Computed values

| crystal | space group | case | theory | remark | ionisation energy [eV] | measured |
|---|---|---|---|---|---|---|
| α-quartz SiO2(0001) surface | - | 9.1 Å thick film | PBE+D3 | - | 8.3 | SiO2 (amorphous): ionisation energy 9.4 eV |
| GaInN2 | - | (010)-oriented film, thickness: approx. 12 Å, indexing: ordered cell, substitution: Y for outermost In | HSE06@PBE | - | 3.8 | - |
| AlBNP | P3m1 | (11-20) surface, 6.3 Å film | HSE06@PBE | - | 5.8 | - |
| Cs2BrI(110) surface | P4/mmm | 6.2 Å thick film | DFT (PBE) | - | 5.1 | - |
| Ge2S3Se | - | ultrathin sheet | DFT (PBE) | doubtful | 5.9 | - |
| HgCd2S2Se(11-20) surface | P3m1 | 6.4 Å thick film | HSE06@PBE | - | 6.3 | - |
| Ruddlesden-Popper PbBa2O4(001) surface | I4/mmm | 13.4 Å thick film | DFT (PBE) | - | 4.0 | - |
| AlIn3N4(11-20) surface | P3m1 | 5.1 Å thick film | DFT (PBEsol) | - | 5.2 | - |
| příbramite (CuSbSe2) | - | (010) facet, 6.1 Å thick film | r2SCAN meta-GGA | - | 5.1 | CuSbSe2 (Pnma): ionisation energy 4.88 eV (hydrazine solution-processed film) |
| zinc-blende GaAs(110) surface | - | 12.1 Å thick film | WC | - | 4.8 | ionisation energy 5.5 eV (zinc blende, single crystal, (110) face, cleaved in UHV) |
| GaSb | - | (10-10)-oriented film, ca. 11 Å thick, outermost antimony exchanged for phosphorus | DFT (PBEsol) | - | 4.9 | - |
| zinc-blende BP | F-43m | (110) surface, 6.4 Å film | WC | - | 5.8 | - |
| CdCl2 | - | In at the Cd position in a sheet, 14.3% In doping | DFT (PBEsol) | - | 5.3 | - |
| TiHfO4(001) surface | C2/m | 21.6 Å thick film | DFT (PBE) | - | 6.2 | - |
| ferroelectric LiNbO3 | R3c | (11-20) surface, 10.4 Å film | HSE06@PBE | - | 7.8 | - |
| wurtzite CdTe(10-10) surface | - | 12.1 Å thick film | BLYP | - | 5.1 | CdTe (F-43m): ionisation energy 5.72 eV |
| Pb5S3SeTe | R3m | (11-20) surface, 6.4 Å film | DFT (PBEsol) | - | 4.5 | - |
| Au2K2GeSe4 | - | (010)-oriented film, thickness ≈ 10 Å, indices referred to the ordered cell | DFT (PBE) | - | 5.1 | - |
| Cd2AsCl | P3m1 | (11-20) surface, 4.5 Å film | r²SCAN+D3(BJ) | - | 5.7 | - |
| Al2InP2As(11-20) surface | P3m1 | 4.0 Å thick film | DFT (PBEsol) | - | 5.7 | - |
| chalcopyrite SnZnSb2(110) surface | - | 6.7 Å thick film | HSE06 hybrid DFT | - | 4.9 | - |
| Y4SeSTe4(100) surface | Imm2 | 8.9 Å thick film | DFT-LDA | - | 4.3 | - |
| ScBiSeTe2 | - | neutral Se-on-Te antisite defect (next to 2 Bi and 1 Sc) in a sheet, 20-atom supercell | DFT (PBEsol) | doubtful | 5.4 | - |
| TiZrO4(100) surface | Pmn2_1 | 5.8 Å thick film | HSE06 hybrid DFT | - | 8.6 | - |